compound & system & functional & remark & ΔE$_{bulk}$ of the parent phase relative to the m-phase (P21/c) [meV per cation] \\
\hline
a free-standing (100) film of 3 cation layers cut from polar orthorhombic (Pca21) HfO2 & polar axis c, bare & HSE06 on r2SCAN+rVV10 geometries & not checked against measurements & 72.4 \\
freestanding Hf$_{0.5}$Zr$_{0.5}$O$_2$ membrane with (001) faces and 6 cation layers, derived from the polar oIII polymorph (Pca2_1) & polar axis c, Hf and Zr in alternate planes, with 2 × (O added as a peroxide) on each face per 26 Å² cell, faces named by its polarization as cut & HSE06 on r2SCAN+rVV10 geometries & not checked against measurements & 67.1 \\